DFT results

With PBEsol, we obtain for RhTi5Sb2 in I4/mcm, no. 140 an electronic DOS in a window of about ±0.4 eV centered on the Fermi energy of 1.239 states/eV per atom.

With HSE06, we obtain for GaAlTiLi in Pmm2, no. 25 an electronic DOS in a window of about ±0.4 eV centered on the Fermi energy of 0.266 states/eV per atom.

Calculations on a P substitutional on N (PN) in Mo3TiZr2N6 in P312, no. 149 (1 out of 18) with TM (remark: doubtful: the cells may differ in a second way, such as a distortion that only some of them made, so their differences needn't come from the stated change) yield an electronic DOS in a window of about ±0.4 eV centered on the Fermi energy of 0.321 states/eV per atom.

Calculations on Mn substituting for Cr in Y2CrMoCSi2 in Cm (1 in 4) with r2SCAN yield an electronic DOS in a window of about ±0.4 eV centered on the Fermi energy of 0.395 states/eV per atom, an electron spin polarization in an energy window around E_F of 6.78 %, a net μ_spin per cell of 3.757 μ_B and a largest on-site spin moment of 2.316 μ_B.

Calculations on a Pb substitutional on In (PbIn) in SnInZr2 in P4/mmm, no. 123 (1 out of 8) with PBEsol yield an electronic DOS in a window of about ±0.4 eV centered on the Fermi energy of 0.559 states/eV per atom.

With r2SCAN+D3(BJ), we obtain for InZr2N in P63/mmc, no. 194 an electronic DOS in a window of about ±0.4 eV centered on the Fermi energy of 0.381 states/eV per atom.

Calculations on a nanosheet of SnNiTiS3 with mBEEF yield an electronic DOS in a window of about ±0.4 eV centered on the Fermi energy of 0.305 states/eV per atom.

With SCAN+rVV10, we obtain for β1-AlCu3 in Fm-3m, no. 225 an electronic DOS in a window of about ±0.4 eV centered on the Fermi energy of 0.264 states/eV per atom.